| compound | symmetry | case | functional | remark | smallest-magnitude principal value of the ⁶⁷Zn hyperfine tensor [MHz] | intermediate-magnitude principal value of the ⁶⁷Zn hyperfine tensor [MHz] | largest-magnitude principal value of the ⁶⁷Zn hyperfine tensor [MHz] |
|---|---|---|---|---|---|---|---|
| wurtzite ZnO | P63mc | Mn on Zn's site, charge +2, spin 3/2, about Cs symmetry, nucleus: Zn with 4 O at 1.93 to 2.04 Å, 3.33 Å from the atom with the most spin, mean of 2 alike | DFT-HSE06 | the isotropic part lacks core polarization | 1.77 | 2.04 | 2.90 |